Relaxed structures from a DFT study of the gas-phase reaction Mo(MeCp)(CO)2(NO) + Si(NH2)4 → Mo(NHSi(NH2)3)(CO)2(NO) + MeCpH; second reactant: a molecular model of an amino group, surface modeled: silicon nitride, MeCpH: 1-methylcyclopentadiene

They can include metastable forms and fragments. Learned potentials proposed many of the starting structures.

A free molecule (2 C, 7 H, 1 Mo, 5 N, 3 O and 1 Si atoms, singlet), relaxed in ωB97X-D3(BJ):
19
pbc="F F F"
Mo -0.714 1.264 -0.337
C -1.565 1.314 -2.118
O -2.044 1.343 -3.162
C -0.145 3.172 -0.583
O 0.154 4.269 -0.719
N 1.154 0.582 0.165
H 2.048 1.04 0.238
Si 0.895 -1.064 0.433
N 1.272 -1.567 2.015
H 1.35 -0.912 2.775
H 1.291 -2.529 2.312
N -0.867 -0.974 0.09
H -1.204 -1.558 -0.666
H -1.45 -1.167 0.897
N 1.519 -2.281 -0.603
H 1.386 -2.218 -1.601
H 2.425 -2.674 -0.393
N -2.269 1.806 0.346
O -3.236 2.153 0.91

The reactants' complex (8 C, 15 H, 1 Mo, 5 N, 3 O and 1 Si atoms, singlet), relaxed in ωB97X-D3(BJ):
33
pbc="F F F"
Mo 0.546 -1.232 1.983
C -1.852 1.123 1.077
H -2.647 0.548 1.573
H -1.823 0.841 0.015
H -2.121 2.19 1.139
C -0.52 0.894 1.735
C -0.303 0.636 3.126
H -1.082 0.556 3.884
C 1.106 0.559 3.35
H 1.59 0.385 4.311
C 1.762 0.747 2.103
H 2.838 0.77 1.935
C 0.75 0.952 1.106
H 0.935 1.1 0.04
C -1.108 -2.153 1.36
O -2.087 -2.648 1.025
C 1.61 -2.021 0.496
O 2.259 -2.438 -0.354
N 0.944 -2.609 3.056
O 1.217 -3.479 3.781
N -0.677 0.088 -4.426
H -0.543 0.773 -5.152
H -0.638 -0.853 -4.786
Si -0.166 0.413 -2.82
N 1.487 0.434 -2.321
H 2.089 1.159 -2.681
H 1.982 -0.443 -2.257
N -0.647 2.047 -2.585
H -0.331 2.574 -1.787
H -1.545 2.367 -2.912
N -0.814 -0.892 -1.918
H -1.732 -1.265 -2.098
H -0.478 -1.122 -0.998
